DFT results

Within vdW-DF-C09, LaIBr in P2_1/m is found to have a DOS within ~0.4 eV of E_F of 0.656 states/eV per atom.

Si substituting for Co in FeCo2Ga in Fm-3m (1 in 16) was studied in r2SCAN+rVV10, where its DOS within ~0.4 eV of E_F equals 0.387 states/eV per atom, its near-E_F spin polarization equals -10.20 %, its total spin magnetic moment of the cell equals 41.32 μB and its largest single-site spin moment (m_max) equals 3.001 μB.

Within DFT (LDA), gallium substituting for germanium (site 1 of 3) in La2Ni3AlGe4 in P-4m2 (25% Ga) is found to have a DOS within ~0.4 eV of E_F of 0.483 states/eV per atom.

Be substituting for Cu in La2Cu2O5 in Pbam (1 in 8) was studied in DFT-PBEsol, where its DOS within ~0.4 eV of E_F equals 0.226 states/eV per atom.

A neutral titanium-on-tungsten antisite in TiW2NbSe8 in P-6m2 (36-atom cell) was studied in MS-B86bl, where its DOS within ~0.4 eV of E_F equals 0.446 states/eV per atom.

Within DFT-PBEsol, magnesium substituting for silicon in β1-trinickel silicide (1 in 8) is found to have a DOS within ~0.4 eV of E_F of 0.780 states/eV per atom.

Sr6AgIn in C2/m was studied in optB88-vdW, where its DOS within ~0.4 eV of E_F equals 0.916 states/eV per atom.

Within DFT (LDA), a 2D slab of Zr2VSe6 is found to have a DOS within ~0.4 eV of E_F of 0.459 states/eV per atom, a near-E_F spin polarization of 74.73 % and a largest single-site spin moment (m_max) of 1.403 μB.

Silicon substituting for phosphorus in CaCu4P2 in R-3m (1 in 8) was studied in hybrid DFT (HSE06), where its DOS within ~0.4 eV of E_F equals 0.139 states/eV per atom.

Silver substituting for palladium in Co5Pd in P-3m1 (12.5% Ag) was studied in DFT-PBEsol, where its DOS within ~0.4 eV of E_F equals 0.977 states/eV per atom, its near-E_F spin polarization equals -50.19 %, its total spin magnetic moment of the cell equals 66.86 μB and its largest single-site spin moment (m_max) equals 1.805 μB.

A neutral Cd-on-Te antisite (next to 2 Cd and 4 Mg) in MgCdTe2 in C2/m (48-atom cell) was studied in DFT (r2SCAN), where its DOS within ~0.4 eV of E_F equals 0.102 states/eV per atom.

Within DFT (LDA), Te substituting for Se (site 3 of 3) in Sb4Se3 in R-3m (5.56% Te) is found to have a DOS within ~0.4 eV of E_F of 0.127 states/eV per atom.

Within vdW-DF-cx, Ti8HfVGe6 in I-42m is found to have a DOS within ~0.4 eV of E_F of 0.889 states/eV per atom.

Within BLYP, a neutral scandium-on-hafnium antisite in Sc2Hf2N3 in P-1 (28-atom cell) is found to have a DOS within ~0.4 eV of E_F of 0.333 states/eV per atom.

Within hybrid DFT (HSE06), a neutral Ag vacancy (site 2 of 2) in LaAu10Ag2 in P-1 (26-atom cell) is found to have a DOS within ~0.4 eV of E_F of 0.237 states/eV per atom.

Zirconium substituting for titanium in TiTaWAl in F-43m (1 in 8) was studied in hybrid DFT (HSE06), where its DOS within ~0.4 eV of E_F equals 0.370 states/eV per atom.

Scandium substituting for strontium (site 3 of 4) in ordered Sr0.7Ca0.3 in C2/m (14.3% Sc) was studied in r2SCAN-L, where its DOS within ~0.4 eV of E_F equals 1.486 states/eV per atom.

In3Se2 in Fdd2 was studied in DFT-PBEsol, where its DOS within ~0.4 eV of E_F equals 0.249 states/eV per atom.

Within hybrid DFT (HSE06), a neutral aluminum-on-copper antisite in Ti3CuAl2 in P2/m (24-atom cell) is found to have a DOS within ~0.4 eV of E_F of 0.649 states/eV per atom.

Palladium substituting for cobalt in CoNiAs in F-43m (1 in 8) was studied in HSE12, where its DOS within ~0.4 eV of E_F equals 0.354 states/eV per atom.

ordered Cs0.5Rb0.5F2 in Cmmm was studied in DFT (LDA), where its DOS within ~0.4 eV of E_F equals 0.581 states/eV per atom and its ΔH_mix relative to CsF2 (I4/mmm) and RbF2 (I4/mmm) equals 6.398 meV atom⁻¹.

Within DFT-PBEsol, silver substituting for copper in Sc4PtCu2Al in R-3m (1 in 8) is found to have a DOS within ~0.4 eV of E_F of 0.678 states/eV per atom.

A neutral rhodium-on-indium antisite in Ti3IrRhIn3 in P-6 (24-atom cell) was studied in DFT (r2SCAN), where its DOS within ~0.4 eV of E_F equals 0.592 states/eV per atom.

Ca4AgAu3Pb8 in I-42m was studied in r2SCAN+SOC, where its DOS within ~0.4 eV of E_F equals 0.444 states/eV per atom.

Within r2SCAN+rVV10, Ag5In3 in P3m1 is found to have a DOS within ~0.4 eV of E_F of 0.318 states/eV per atom.

Within HISS, a neutral Ag-on-Ta antisite in TaCo4Ag in F-43m (24-atom cell) is found to have a DOS within ~0.4 eV of E_F of 0.298 states/eV per atom, a near-E_F spin polarization of 2.00 %, a total spin magnetic moment of the cell of 28.49 μB and a largest single-site spin moment (m_max) of 2.116 μB.

Niobium substituting for vanadium in Ti7V3Si6 in P-62m (1 in 6) was studied in DFT-PBEsol, where its DOS within ~0.4 eV of E_F equals 0.861 states/eV per atom, its near-E_F spin polarization equals 2.76 % and its largest single-site spin moment (m_max) equals 0.371 μB.

Within hybrid DFT (HSE06), niobium substituting for hafnium (site 2 of 2) in Hf2Zr2WC5 in R3m (1 in 6) (remark: doubtful: the cells may differ in a second way, such as a distortion that only some of them made, so their differences needn't come from the stated change) is found to have a DOS within ~0.4 eV of E_F of 0.118 states/eV per atom.

A neutral strontium-on-calcium antisite in ordered Sr0.5Ca0.5Ga2 in F-43m (48-atom cell) was studied in PBEsol+D3(BJ) (remark: doubtful), where its DOS within ~0.4 eV of E_F equals 0.544 states/eV per atom.

A neutral antimony monovacancy (6-fold site) in BaPd6Sb4 in P-6m2 (33-atom cell) was studied in OFR2, where its DOS within ~0.4 eV of E_F equals 0.499 states/eV per atom.

Cadmium substituting for magnesium in MgRhPdZn in F-43m (1 in 8) was studied in rev-vdW-DF2, where its DOS within ~0.4 eV of E_F equals 0.307 states/eV per atom.

Within DFT (r2SCAN), TaPtSe5 in Cmcm is found to have a DOS within ~0.4 eV of E_F of 0.251 states/eV per atom.